We ran HSE06 on a (1 0 1) slab of zinc aluminum selenide (ZnAl2Se4) (I-42m) (14.6 Å thick) and found that its surface energy is 0.55 J/m2.
We ran r2SCAN on the (0001) surface of Pu2TaRh9 (P-3m1) (20.4 Å film) and found that its surface energy is 1.84 J/m2.
When the (110) surface of CdPo (F-43m) (9.5 Å film) is calculated with r2SCAN, the surface energy is 0.20 J/m2.
When a CdO3Zn2(0 1 0) slab (Cc) (15.1 Å thick) is calculated with r2SCAN, the surface energy is 1.05 J/m2.